Relaxed structures from a DFT study of these cases:
- (1-ethyl-1,4-cyclohexadiene)(ethylbenzene)ruthenium adsorbed on amorphous MoO3 with 4.1 OH per nm² (a model of molybdenum's native oxide)
- the reaction Ru(PhEt)(Et-chd) → Ru(PhEt)* + Et-chd (Ru(PhEt)(Et-chd) = (1-ethyl-1,4-cyclohexadiene)(ethylbenzene)ruthenium) on amorphous MoO3 with 4.1 OH per nm² (a model of molybdenum's native oxide)
- the reaction O-H* + Ru(PhEt)(Et-chd) → O-Ru(Et-chd)(PhEt·H)* (Ru(PhEt)(Et-chd) = (1-ethyl-1,4-cyclohexadiene)(ethylbenzene)ruthenium) on amorphous MoO3 with 4.1 OH per nm² (a model of molybdenum's native oxide)
- the reaction Ru(PhEt)(Et-chd) → C16H21Ru* + H* (by C-H scission; Ru(PhEt)(Et-chd) = (1-ethyl-1,4-cyclohexadiene)(ethylbenzene)ruthenium) on amorphous MoO3 with 4.1 OH per nm² (a model of molybdenum's native oxide)
- the reaction O-H* + Ru(PhEt)(Et-chd) → O-Ru(PhEt)(Et-chd·H)* (Ru(PhEt)(Et-chd) = (1-ethyl-1,4-cyclohexadiene)(ethylbenzene)ruthenium) on amorphous MoO3 with 4.1 OH per nm² (a model of molybdenum's native oxide)

They can include metastable forms and reference structures, such as a clean host or a free molecule. Learned potentials proposed many of the starting structures, and made any amorphous part.

A slab (C16H28Mo24O75Ru), relaxed in r2SCAN+rVV10 with the first 43 atoms held:
144
Lattice="13 0 0 -6.5 11.2583 0 0 0 35" pbc="T T F"
O -2.15 4.494 6
O -0.95 9.185 7.228
O 8.567 1.091 7.396
Mo -2.117 4.834 7.626
O -1.539 6.527 7.747
O 6.435 5.624 7.984
O 9.152 5.327 8.115
O -0.499 4.086 8.322
O 10.257 3.019 8.43
O 5.812 8.746 8.506
O 2.169 2.164 8.592
O 3.189 4.625 8.637
Mo -1.074 8.255 8.609
O 0.763 7.199 8.722
Mo 8.962 1.84 8.828
O 2.924 8.847 8.979
O 7.749 3.328 9.081
Mo 7.602 5.463 9.164
O -2.623 8.65 9.317
O 4.824 2.537 9.488
Mo 2.947 3.269 9.6
O 0.022 9.267 9.84
O 9.829 0.616 9.915
O -0.38 1.605 9.936
O 7.693 7.056 9.885
Mo 1.635 8.255 9.87
Mo -0.29 3.282 9.985
O -5.095 9.765 10.029
O 7.378 1.193 10.089
Mo 6.277 8.704 10.109
O -2.503 11.09 10.23
Mo 6.331 2.698 10.397
O 1.331 3.843 10.587
O 6.424 4.612 10.554
O -1.199 6.78 10.633
O 5.244 7.024 10.683
O 5.21 9.742 10.908
Mo -3.538 9.984 10.949
O 9.081 5.018 10.977
O -1.529 3.874 11.064
O 2.178 7.141 11.236
O 3.85 4.557 11.278
O 2.118 9.838 11.312
O 3.048 2.052 11.436
Mo 9.048 0.246 11.632
O 9.103 2.457 11.712
Mo 4.908 5.759 11.891
O 5.969 2.407 12.047
O -2.72 8.584 11.977
Mo 9.704 4.047 12.257
Mo -1.502 7.242 12.256
O 7.141 8.294 12.443
O -4.09 10.895 12.352
O 10.36 0.194 12.666
O 0.151 7.792 12.747
O 7.602 0.508 12.876
O -2.126 5.748 12.947
O 0.821 1.949 12.977
Mo 2.784 1.679 13.111
O 3.862 6.656 13.108
O 6.061 5.159 13.163
Mo 1.957 7.112 13.202
O 11.103 3.078 13.525
O 4.499 0.772 13.633
O 8.576 4.415 13.575
O 1.403 5.648 13.843
O 3.217 3.119 13.883
Mo 6.309 1.143 13.99
Mo -0.507 2.219 14.217
Mo 7.093 8.383 14.177
O -1.876 8.057 14.448
O 2.198 8.263 14.467
O 6.676 2.774 14.576
Mo 6.959 4.713 14.818
O 5.667 9.253 14.775
O 2.106 0.787 14.918
O 7.206 6.729 14.917
O -4.489 9.178 14.868
H -2.251 10.828 14.917
O 11.981 0.709 14.964
H 3.249 4.905 15.113
H 2.839 9.514 15.058
O 6.494 0.207 15.385
O 0.151 3.225 15.433
O 3.307 10.295 15.502
H -0.731 4.766 15.759
O -2.465 10.459 15.805
H 8.645 6.857 15.959
H 4.137 7.066 16.038
Mo -2.42 8.448 16.034
O 5.788 4.647 16.115
O 8.449 4.563 16.123
C 3.08 5.163 16.149
O -1.396 5.388 16.12
Mo 4.897 10.458 16.349
Mo -4.363 11.098 16.42
O -3.527 6.942 16.482
H 2.095 3.29 16.554
C 3.602 6.377 16.681
O -6.07 10.703 16.709
O 10.57 2.921 16.857
Mo 10.086 4.594 16.899
C 2.458 4.217 16.975
O -1.109 8.244 17.053
H 10.831 1.537 17.225
H 5.149 1.834 17.246
H 7.399 2.948 17.226
O 4.936 9.13 17.4
O 10.996 0.551 17.49
O -3.756 9.408 17.453
O 2.533 0.988 17.607
Ru 4.518 4.587 17.722
H -4.47 8.84 17.756
C 5.438 2.531 18.024
H -0.277 3.75 18.034
C 3.558 6.599 18.057
C 6.854 3.018 18.159
H 7.311 5.224 18.192
C 2.317 4.476 18.373
O 9.885 4.982 18.548
H 4.024 7.485 18.467
C 6.677 4.448 18.604
H 7.405 2.437 18.913
H 1.643 2.539 18.948
C 2.934 5.632 18.897
H 3.641 2.287 19.143
C 4.595 2.789 19.09
C 0.023 3.941 19.064
C 1.502 3.579 19.244
H -0.178 4.99 19.289
H -0.598 3.322 19.711
C 5.842 4.723 19.665
H 6.167 6.828 19.685
H 2.903 5.795 19.968
C 5.152 3.523 20.287
H 1.806 3.695 20.288
C 5.908 6.033 20.389
H 4.94 6.285 20.83
H 5.857 2.899 20.855
H 4.358 3.834 20.968
H 7.949 5.743 21.063
C 6.968 5.953 21.493
H 7.023 6.897 22.035
H 6.733 5.166 22.212

A slab (C16H28Mo24O75Ru), relaxed in r2SCAN+rVV10 with the first 43 atoms held:
144
Lattice="13 0 0 -6.5 11.2583 0 0 0 35" pbc="T T F"
O -2.15 4.494 6
O -0.95 9.185 7.228
O 8.567 1.091 7.396
Mo -2.117 4.834 7.626
O -1.539 6.527 7.747
O 6.435 5.624 7.984
O 9.152 5.327 8.115
O -0.499 4.086 8.322
O 10.257 3.019 8.43
O 5.812 8.746 8.506
O 2.169 2.164 8.592
O 3.189 4.625 8.637
Mo -1.074 8.255 8.609
O 0.763 7.199 8.722
Mo 8.962 1.84 8.828
O 2.924 8.847 8.979
O 7.749 3.328 9.081
Mo 7.602 5.463 9.164
O -2.623 8.65 9.317
O 4.824 2.537 9.488
Mo 2.947 3.269 9.6
O 0.022 9.267 9.84
O 9.829 0.616 9.915
O -0.38 1.605 9.936
O 7.693 7.056 9.885
Mo 1.635 8.255 9.87
Mo -0.29 3.282 9.985
O -5.095 9.765 10.029
O 7.378 1.193 10.089
Mo 6.277 8.704 10.109
O -2.503 11.09 10.23
Mo 6.331 2.698 10.397
O 1.331 3.843 10.587
O 6.424 4.612 10.554
O -1.199 6.78 10.633
O 5.244 7.024 10.683
O 5.21 9.742 10.908
Mo -3.538 9.984 10.949
O 9.081 5.018 10.977
O -1.529 3.874 11.064
O 2.178 7.141 11.236
O 3.85 4.557 11.278
O 2.118 9.838 11.312
O 3.047 2.058 11.453
Mo 9.035 0.249 11.626
O 9.096 2.452 11.706
Mo 4.91 5.76 11.891
O -2.714 8.589 11.98
O 5.966 2.422 12.05
Mo 9.682 4.045 12.274
Mo -1.505 7.236 12.255
O -4.088 10.896 12.35
O 7.153 8.269 12.397
O 10.338 0.193 12.668
O 7.564 0.511 12.848
O 0.151 7.759 12.757
O -2.127 5.745 12.939
O 0.845 1.999 13.011
Mo 2.778 1.698 13.133
O 6.101 5.156 13.114
O 3.897 6.687 13.092
Mo 1.979 7.124 13.199
O 11.113 3.088 13.516
O 4.527 0.757 13.635
O 8.61 4.398 13.606
O 3.269 3.117 13.889
O 1.466 5.686 13.915
Mo 6.296 1.148 13.988
Mo 7.08 8.375 14.127
Mo -0.498 2.271 14.248
O 2.185 8.339 14.403
O -1.898 8.03 14.463
O 6.622 2.786 14.616
O 5.675 9.299 14.657
O -4.488 9.127 14.816
O 2.127 0.769 14.922
Mo 6.777 4.733 14.904
O 7.14 6.728 14.91
O 11.987 0.759 14.983
H 2.845 9.583 14.952
H -2.243 10.77 14.968
O 6.552 0.156 15.329
O 3.324 10.37 15.371
O 0.116 3.288 15.474
H -0.894 4.685 15.731
O 5.396 4.801 15.833
O -2.482 10.403 15.846
H 8.487 6.851 15.944
O -1.634 5.292 15.958
H 3.021 5.359 16.001
Mo -2.517 8.382 16.028
H 3.391 7.085 16.136
O 8.127 4.563 16.245
Mo 4.89 10.44 16.283
O -3.651 6.888 16.421
H 0.911 7.232 16.443
Mo -4.385 11.095 16.439
C 2.939 6.244 16.657
O -6.106 10.668 16.678
O 10.318 2.872 16.784
Mo 9.901 4.547 16.85
C 1.493 6.511 17.003
O -1.247 8.113 17.096
H 10.712 1.415 17.241
O 4.854 9.049 17.238
H 1.808 10.311 17.332
O -3.833 9.364 17.436
O 10.922 0.463 17.507
O 2.459 0.97 17.631
H 1.856 3.736 17.703
H 0.111 10.059 17.683
H -4.561 8.833 17.776
H 7.219 1.198 17.855
C 0.892 5.67 17.926
C 3.626 5.996 17.98
H -0.175 5.721 18.104
H 4.647 6.332 18.127
C 1.062 10.347 18.13
C 1.705 4.515 18.468
O 9.952 4.966 18.488
C 7.478 0.519 18.669
H 5.142 3.403 18.831
C 3.023 5.143 18.894
Ru 2.084 7.201 19.03
H 8.433 0.841 19.089
C 1.428 9.368 19.203
H 3.539 9.845 19.159
H 3.695 2.514 19.306
H 1.208 4.049 19.321
H 6.713 0.605 19.444
H -0.546 8.511 19.374
C 4.435 3.24 19.647
C 2.775 9.242 19.633
C 0.463 8.499 19.768
C 3.773 4.562 20.053
H 4.536 5.272 20.389
H 4.978 2.808 20.49
C 3.138 8.298 20.628
C 0.813 7.567 20.786
H 3.091 4.389 20.891
H 4.177 8.186 20.908
H 0.061 6.899 21.186
C 2.148 7.487 21.235
H 2.432 6.745 21.97

A slab (C16H28Mo24O75Ru), relaxed in r2SCAN+rVV10 with the first 43 atoms held:
144
Lattice="13 0 0 -6.5 11.2583 0 0 0 35" pbc="T T F"
O -2.15 4.494 6
O -0.95 9.185 7.228
O 8.567 1.091 7.396
Mo -2.117 4.834 7.626
O -1.539 6.527 7.747
O 6.435 5.624 7.984
O 9.152 5.327 8.115
O -0.499 4.086 8.322
O 10.257 3.019 8.43
O 5.812 8.746 8.506
O 2.169 2.164 8.592
O 3.189 4.625 8.637
Mo -1.074 8.255 8.609
O 0.763 7.199 8.722
Mo 8.962 1.84 8.828
O 2.924 8.847 8.979
O 7.749 3.328 9.081
Mo 7.602 5.463 9.164
O -2.623 8.65 9.317
O 4.824 2.537 9.488
Mo 2.947 3.269 9.6
O 0.022 9.267 9.84
O 9.829 0.616 9.915
O -0.38 1.605 9.936
O 7.693 7.056 9.885
Mo 1.635 8.255 9.87
Mo -0.29 3.282 9.985
O -5.095 9.765 10.029
O 7.378 1.193 10.089
Mo 6.277 8.704 10.109
O -2.503 11.09 10.23
Mo 6.331 2.698 10.397
O 1.331 3.843 10.587
O 6.424 4.612 10.554
O -1.199 6.78 10.633
O 5.244 7.024 10.683
O 5.21 9.742 10.908
Mo -3.538 9.984 10.949
O 9.081 5.018 10.977
O -1.529 3.874 11.064
O 2.178 7.141 11.236
O 3.85 4.557 11.278
O 2.118 9.838 11.312
O 3.043 2.056 11.448
Mo 9.034 0.248 11.626
O 9.096 2.452 11.692
Mo 4.909 5.763 11.883
O -2.697 8.595 11.991
O 5.971 2.431 12.052
Mo 9.68 4.041 12.271
Mo -1.502 7.227 12.258
O -4.09 10.898 12.346
O 7.161 8.31 12.392
O 10.338 0.189 12.667
O 0.157 7.731 12.776
O 7.576 0.527 12.858
O -2.123 5.731 12.938
O 0.855 2.001 13.041
Mo 2.795 1.696 13.132
O 6.15 5.187 13.067
O 3.899 6.667 13.096
Mo 1.971 7.052 13.213
O 11.098 3.043 13.507
O 4.546 0.744 13.606
O 8.618 4.385 13.613
O 1.459 5.568 13.829
O 3.302 3.113 13.884
Mo 6.297 1.165 13.989
Mo 7.118 8.39 14.126
Mo -0.53 2.207 14.239
O -1.887 7.972 14.487
O 2.174 8.172 14.505
O 6.566 2.818 14.62
O 5.708 9.273 14.713
O -4.458 9.151 14.81
O 11.958 0.675 14.926
O 2.188 0.761 14.903
Mo 6.753 4.76 14.869
O 7.217 6.732 14.874
H -2.187 10.697 14.941
H 2.866 9.408 15.103
O 6.558 0.187 15.336
O 0.007 3.186 15.537
O 3.337 10.201 15.513
O 5.331 4.934 15.717
O -2.422 10.356 15.828
H -1.008 4.53 15.859
H 8.519 6.849 15.937
O -1.662 5.213 16.133
Mo -2.467 8.345 16.062
O 8.042 4.569 16.267
Mo 4.937 10.413 16.334
H 0.607 6.238 16.44
Mo -4.309 11.093 16.425
H 1.746 4.008 16.489
O -3.64 6.871 16.456
O -6.038 10.753 16.683
O 10.184 2.859 16.896
Mo 9.778 4.537 16.944
C 1.555 6.118 16.948
C 2.197 4.854 16.988
O -1.183 8.067 17.107
H 10.685 1.421 17.242
O 5.06 9.079 17.355
O -3.794 9.351 17.428
O 10.98 0.486 17.492
O 2.622 0.966 17.593
H 3.881 3.72 17.695
C 3.421 4.699 17.673
C 2.102 7.191 17.674
H 1.575 8.137 17.708
H -4.529 8.829 17.768
H 6.036 3.738 18.31
H 0.436 2.493 18.403
H -0.74 4.627 18.411
C 4.015 5.781 18.362
H 6.059 6.218 18.37
C 3.303 7.005 18.413
O 9.717 4.956 18.584
C 5.361 5.675 19.022
H 3.704 7.823 18.995
Ru 1.849 5.487 19.073
C 5.883 4.266 19.252
C -0.248 4.875 19.34
H -1.044 6.87 19.371
C 0.651 2.516 19.475
H 1.673 2.15 19.599
H -0.237 0.57 19.822
H 6.847 4.304 19.759
H 5.194 3.68 19.865
C 0.539 3.921 19.977
H 5.338 6.239 19.96
H 11.649 1.915 20.072
C -0.619 6.148 20.066
C -0.32 1.585 20.212
C 0.717 6.623 20.595
H 0.939 7.683 20.637
H -1.356 5.971 20.866
C 1.534 5.698 21.243
H -0.108 1.56 21.284
C 1.035 4.275 21.371
H 1.838 3.6 21.673
H 2.398 6.026 21.81
H 0.231 4.184 22.123

A slab (C16H28Mo24O75Ru, net moment 2 μB), relaxed in r2SCAN+rVV10 with the first 43 atoms held:
144
Lattice="13 0 0 -6.5 11.2583 0 0 0 35" pbc="T T F"
O -2.15 4.494 6
O -0.95 9.185 7.228
O 8.567 1.091 7.396
Mo -2.117 4.834 7.626
O -1.539 6.527 7.747
O 6.435 5.624 7.984
O 9.152 5.327 8.115
O -0.499 4.086 8.322
O 10.257 3.019 8.43
O 5.812 8.746 8.506
O 2.169 2.164 8.592
O 3.189 4.625 8.637
Mo -1.074 8.255 8.609
O 0.763 7.199 8.722
Mo 8.962 1.84 8.828
O 2.924 8.847 8.979
O 7.749 3.328 9.081
Mo 7.602 5.463 9.164
O -2.623 8.65 9.317
O 4.824 2.537 9.488
Mo 2.947 3.269 9.6
O 0.022 9.267 9.84
O 9.829 0.616 9.915
O -0.38 1.605 9.936
O 7.693 7.056 9.885
Mo 1.635 8.255 9.87
Mo -0.29 3.282 9.985
O -5.095 9.765 10.029
O 7.378 1.193 10.089
Mo 6.277 8.704 10.109
O -2.503 11.09 10.23
Mo 6.331 2.698 10.397
O 1.331 3.843 10.587
O 6.424 4.612 10.554
O -1.199 6.78 10.633
O 5.244 7.024 10.683
O 5.21 9.742 10.908
Mo -3.538 9.984 10.949
O 9.081 5.018 10.977
O -1.529 3.874 11.064
O 2.178 7.141 11.236
O 3.85 4.557 11.278
O 2.118 9.838 11.312
O 3.048 2.047 11.445
Mo 9.05 0.262 11.64
O 9.104 2.417 11.717
Mo 4.9 5.764 11.898
O 5.955 2.418 12.047
O -2.74 8.573 11.976
Mo 9.718 4.041 12.24
Mo -1.512 7.243 12.254
O -4.087 10.891 12.357
O 7.12 8.291 12.457
O 10.333 0.175 12.708
O 0.15 7.801 12.744
O 7.54 0.478 12.836
O 0.82 1.932 12.981
O -2.137 5.763 12.959
Mo 2.775 1.677 13.114
O 6.039 5.141 13.148
O 3.865 6.672 13.098
Mo 1.938 7.13 13.192
O 11.111 3.072 13.538
O 8.55 4.392 13.564
O 4.495 0.777 13.651
O 1.414 5.663 13.845
O 3.201 3.122 13.878
Mo 6.307 1.119 13.994
Mo -0.508 2.208 14.227
Mo 7.099 8.381 14.19
O -1.862 8.075 14.447
O 2.207 8.265 14.462
O 6.736 2.723 14.595
Mo 7.03 4.702 14.795
O 5.668 9.242 14.796
O 2.109 0.79 14.931
O 7.223 6.734 14.934
O -4.484 9.186 14.854
H -2.243 10.835 14.925
O 11.979 0.704 14.989
H 3.268 4.919 15.101
H 2.843 9.507 15.08
O 6.552 0.138 15.347
O 0.158 3.222 15.433
O 3.313 10.275 15.543
H -0.698 4.761 15.755
O -2.453 10.464 15.814
H 8.669 6.863 15.968
H 4.166 7.071 16.027
Mo -2.392 8.455 16.04
O 5.776 4.609 16.064
O 8.47 4.573 16.129
C 3.098 5.175 16.136
O -1.365 5.388 16.109
Mo 4.912 10.443 16.367
Mo -4.351 11.1 16.432
H 2.1 3.308 16.538
O -3.495 6.944 16.48
C 3.629 6.386 16.67
O -6.054 10.696 16.719
O 10.583 2.925 16.851
Mo 10.125 4.595 16.894
C 2.472 4.231 16.961
O -1.073 8.243 17.045
H 10.86 1.505 17.249
H 5.147 1.829 17.239
H 7.4 2.928 17.19
O 4.971 9.125 17.428
O -3.739 9.401 17.449
O 11.02 0.535 17.524
O 2.544 0.985 17.622
Ru 4.537 4.586 17.698
H -4.448 8.83 17.761
C 5.447 2.53 18.01
H -0.256 3.759 18.034
C 3.587 6.604 18.046
C 6.865 3.011 18.128
H 7.322 5.219 18.131
C 2.34 4.486 18.361
O 9.946 4.995 18.54
H 4.057 7.485 18.459
C 6.693 4.447 18.557
H 7.421 2.438 18.885
H 1.665 2.55 18.94
C 2.963 5.638 18.885
H 3.659 2.304 19.15
C 4.615 2.801 19.081
C 0.047 3.951 19.063
C 1.526 3.59 19.235
H -0.153 5 19.288
C 5.872 4.734 19.626
H 6.207 6.838 19.625
H -0.572 3.333 19.713
H 2.938 5.797 19.957
C 5.188 3.541 20.267
H 1.835 3.705 20.278
C 5.95 6.05 20.338
H 5.897 2.92 20.832
H 4.986 6.311 20.784
H 4.402 3.86 20.954
H 7.994 5.757 21
C 7.018 5.975 21.435
H 7.081 6.924 21.968
H 6.785 5.196 22.162

A slab (C8H16Mo24O75Ru), relaxed in r2SCAN+rVV10 with the first 43 atoms held:
124
Lattice="13 0 0 -6.5 11.2583 0 0 0 35" pbc="T T F"
O -2.151 4.494 6
O -0.95 9.185 7.228
O 8.567 1.091 7.396
Mo -2.117 4.834 7.626
O -1.539 6.527 7.747
O 6.435 5.624 7.984
O 9.152 5.327 8.115
O -0.499 4.087 8.322
O 10.257 3.019 8.429
O 5.813 8.746 8.506
O 2.169 2.164 8.592
O 3.189 4.625 8.637
Mo -1.074 8.255 8.609
O 0.763 7.199 8.722
Mo 8.963 1.84 8.828
O 2.924 8.847 8.979
O 7.749 3.328 9.081
Mo 7.602 5.463 9.164
O -2.623 8.65 9.317
O 4.824 2.537 9.488
Mo 2.947 3.269 9.6
O 0.022 9.267 9.84
O 9.829 0.616 9.915
O -0.38 1.605 9.936
O 7.693 7.056 9.885
Mo 1.635 8.255 9.87
Mo -0.291 3.282 9.985
O -5.095 9.765 10.029
O 7.378 1.193 10.089
Mo 6.277 8.704 10.109
O -2.503 11.09 10.23
Mo 6.331 2.698 10.397
O 1.331 3.843 10.587
O 6.424 4.612 10.554
O -1.199 6.78 10.633
O 5.244 7.024 10.683
O 5.21 9.742 10.908
Mo -3.538 9.984 10.949
O 9.081 5.018 10.977
O -1.529 3.874 11.064
O 2.178 7.141 11.236
O 3.85 4.557 11.278
O 2.118 9.838 11.312
Mo 9.01 0.259 11.624
O 3.058 2.148 11.645
O 8.998 2.453 11.673
Mo 4.981 5.733 11.834
O 5.939 2.43 12.043
O -2.61 8.649 11.969
Mo 9.617 4.026 12.285
Mo -1.496 7.172 12.28
O 7.072 8.254 12.445
O -4.098 10.918 12.358
O 10.307 0.225 12.683
O 7.501 0.474 12.804
O 0.751 1.759 12.945
O 6.34 5.291 12.928
O -2.192 5.69 12.908
O 0.181 7.364 12.907
O 4.034 6.784 13.045
Mo 2.685 1.588 13.233
Mo 2.15 7.045 13.21
O 10.965 2.931 13.406
O 4.438 0.796 13.69
O 8.551 4.37 13.658
Mo 6.251 1.049 13.998
Mo -0.614 2.151 14.115
O 1.996 5.51 14.061
Mo 6.917 8.313 14.173
O 2.858 2.969 14.295
O 2.258 8.355 14.296
O -2.006 7.878 14.434
O 6.658 2.655 14.604
Mo 6.653 4.649 14.717
O 5.54 9.301 14.689
O -4.63 9.007 14.886
H 2.799 9.694 14.938
O 2.04 0.529 14.984
O 4.935 4.643 14.997
O 6.875 6.685 14.993
O 11.979 0.761 15.095
O 0.03 3.359 15.131
H -2.214 10.508 15.05
O 0.021 11.243 15.282
O 3.244 10.462 15.391
H -1.203 4.514 15.499
Ru 2.973 4.602 15.705
O -1.882 5.124 15.857
O -2.52 10.143 15.898
H 8.291 6.749 15.981
Mo -2.573 8.127 16.044
O 7.784 4.479 16.249
Mo 4.789 10.404 16.349
O -3.805 6.681 16.371
O 10.016 2.711 16.534
Mo -4.46 10.803 16.457
H 2.191 7.246 16.56
Mo 9.611 4.381 16.722
H 0.333 5.593 16.832
O 6.801 10.486 16.763
C 2.401 6.256 16.95
O -1.277 7.775 17.043
C 1.349 5.303 17.083
H 4.522 6.61 17.083
H 10.58 1.371 17.181
C 3.727 5.894 17.249
H 0.625 2.103 17.264
O 4.637 9.003 17.271
O 10.88 0.473 17.536
C 1.615 3.985 17.489
O -3.88 9.074 17.45
H -0.442 3.469 17.553
C 2.988 3.592 17.641
C 4.021 4.543 17.59
O 2.492 0.607 17.688
H 5.053 4.226 17.685
H 3.215 2.548 17.816
C 0.515 3.03 17.825
H -4.573 8.523 17.829
O 9.724 4.676 18.377
C 0.541 2.721 19.326
H -0.281 2.044 19.562
H 1.473 2.234 19.615
H 0.418 3.629 19.919

A slab (C8H16Mo24O75Ru, net moment 2 μB), relaxed in r2SCAN+rVV10 with the first 43 atoms held:
124
Lattice="13 0 0 -6.5 11.2583 0 0 0 35" pbc="T T F"
O -2.151 4.494 6
O -0.95 9.185 7.228
O 8.567 1.091 7.396
Mo -2.117 4.834 7.626
O -1.539 6.527 7.747
O 6.435 5.624 7.984
O 9.152 5.327 8.115
O -0.499 4.087 8.322
O 10.257 3.019 8.429
O 5.813 8.746 8.506
O 2.169 2.164 8.592
O 3.189 4.625 8.637
Mo -1.074 8.255 8.609
O 0.763 7.199 8.722
Mo 8.963 1.84 8.828
O 2.924 8.847 8.979
O 7.749 3.328 9.081
Mo 7.602 5.463 9.164
O -2.623 8.65 9.317
O 4.824 2.537 9.488
Mo 2.947 3.269 9.6
O 0.022 9.267 9.84
O 9.829 0.616 9.915
O -0.38 1.605 9.936
O 7.693 7.056 9.885
Mo 1.635 8.255 9.87
Mo -0.291 3.282 9.985
O -5.095 9.765 10.029
O 7.378 1.193 10.089
Mo 6.277 8.704 10.109
O -2.503 11.09 10.23
Mo 6.331 2.698 10.397
O 1.331 3.843 10.587
O 6.424 4.612 10.554
O -1.199 6.78 10.633
O 5.244 7.024 10.683
O 5.21 9.742 10.908
Mo -3.538 9.984 10.949
O 9.081 5.018 10.977
O -1.529 3.874 11.064
O 2.178 7.141 11.236
O 3.85 4.557 11.278
O 2.118 9.838 11.312
Mo 9.011 0.258 11.622
O 3.064 2.144 11.627
O 9.001 2.451 11.673
Mo 4.944 5.762 11.859
O 5.951 2.431 12.048
O -2.622 8.646 11.973
Mo 9.621 4.026 12.282
Mo -1.512 7.172 12.279
O -4.096 10.918 12.356
O 7.052 8.261 12.451
O 10.305 0.224 12.684
O 7.502 0.473 12.81
O 6.327 5.27 12.898
O -2.215 5.689 12.904
O 0.152 7.367 12.938
O 0.76 1.783 12.95
O 4.046 6.77 13.077
Mo 2.69 1.608 13.223
Mo 2.105 7.091 13.218
O 10.975 2.941 13.411
O 4.447 0.787 13.686
O 8.55 4.351 13.665
Mo 6.255 1.052 14.001
Mo -0.602 2.176 14.129
O 2.017 5.561 14.101
Mo 6.907 8.329 14.179
O 2.267 8.443 14.245
O 2.893 2.988 14.266
O -2.033 7.883 14.432
O 6.641 2.652 14.647
Mo 6.687 4.651 14.701
O 5.542 9.326 14.709
O -4.64 9.022 14.889
H 2.817 9.722 14.937
O 2.045 0.559 14.978
O 4.957 4.651 15.014
O 6.874 6.694 14.976
H -2.26 10.525 15.006
O 11.983 0.787 15.106
O 0.036 3.387 15.146
O 6.513 0.003 15.293
O 3.253 10.479 15.425
H -1.198 4.542 15.525
Ru 3.031 4.66 15.729
O -1.89 5.146 15.867
O -2.527 10.168 15.872
H 8.284 6.768 15.984
Mo -2.587 8.151 16.041
O 7.778 4.499 16.266
O -3.817 6.706 16.384
Mo 4.801 10.433 16.373
Mo -4.45 10.843 16.459
O 10.009 2.736 16.556
H 2.261 7.309 16.574
Mo 9.609 4.405 16.738
H 0.394 5.666 16.839
O 6.814 10.526 16.771
C 2.463 6.319 16.965
O -1.288 7.804 17.036
C 1.406 5.373 17.097
H 4.589 6.653 17.096
H 10.587 1.397 17.206
H 0.662 2.177 17.29
C 3.788 5.945 17.264
O 4.665 9.035 17.302
C 1.664 4.054 17.511
O -3.872 9.117 17.454
O 10.893 0.502 17.56
H -0.398 3.551 17.568
C 4.073 4.593 17.612
O 2.507 0.654 17.679
C 3.03 3.652 17.673
H 5.102 4.27 17.709
C 0.556 3.107 17.847
H -4.565 8.577 17.846
H 3.248 2.608 17.857
O 9.727 4.71 18.391
C 0.571 2.802 19.348
H -0.257 2.133 19.585
H 1.498 2.309 19.643
H 0.455 3.713 19.938
